[HSE06@PBE] LaY2LuO6 in Pm, +4.5% shear strain between [001] and [010]: calculated band gap = 5.82 eV